DFT (PBEsol) predicts that a (110)-cut slab of Au₂InY (thickness ≈ 7 Å, Hg substituted for the outermost Au) has a mean distance to the nearest neighbour of 2.966 Å, a height between the outermost atoms of 5.817 Å and a distance from a replaced site to the nearest atom of the rest of the film of 2.986 Å.
r2SCAN meta-GGA gives the (101̄0) surface plane of ZrNiAl-type LaPdSn (slab thickness = 19.7 Å) a mean distance to the nearest neighbour of 2.932 Å, a distance between the film's outermost nuclei of 18.50 Å and a shortest distance between two atoms of 2.803 Å.